r²SCAN molecular dynamics predicts that one impact of a neutral 50 eV Ar atom on Si(100)-(2×1) surface with all dimers doubly occupied by Cl (one per dimer atom) (incident at 75° from the normal, on a line that passes 0.97 Å from Cl 1.9 Å above the top and 0.70 Å from Cl 1.9 Å above the top, slab at 0 K, depths below the host's highest atom, negative above it) (remark: one trajectory, not a mean) has a kinetic energy of the projectile (at 25.9 fs) of 49.74 eV, a kinetic energy of the projectile (at 30.1 fs) of 48.75 eV, a kinetic energy of the projectile (at 51.5 fs) of 46.02 eV, a kinetic energy of the projectile (at 56.9 fs) of 41.87 eV, a kinetic energy of the projectile (at 69.5 fs) of 44.28 eV and a kinetic energy of the projectile (at 96.2 fs) of 44.43 eV.